Calculated properties

When GeSb₂S₂Te₂ (space group Imm2) is calculated with PET-OMat-S (machine-learned potential) (remark: without LO-TO splitting), the maximum zone-center phonon frequency (no LO-TO splitting) is 299 cm-1.
When Mg₈SSe₄Te₃ (space group P3m1) is calculated with PET-OMat-S (machine-learned potential), the formation enthalpy is -1.11 eV per atom.